First-principles data

DFT (PBEsol) gives Sn₃ZrO₆ (space group P4/mmm, #123) (remark: without LO-TO splitting) a highest-frequency Γ mode without LO–TO splitting of 764 cm-1.

rigid-ion Morse (force field) gives SnGeO₄ (space group Cmmm, #65) (uniaxially strained by +3% along [001], zero transverse strain) (remark: without LO-TO splitting) a highest-frequency Γ mode without LO–TO splitting of 887 cm-1.

revPBE+D3(BJ) gives rock-salt LaAs (space group Fm-3m) (+1% uniaxial strain along [111], other dimensions held) (remark: without LO-TO splitting) a highest-frequency Γ mode without LO–TO splitting of 142 cm-1.

DFT-LDA gives AlInN₂ (space group P3m1, #156) ((0001) plane strained biaxially by +2%, remaining dimensions unchanged) (remark: without LO-TO splitting) a highest-frequency Γ mode without LO–TO splitting of 687 cm-1.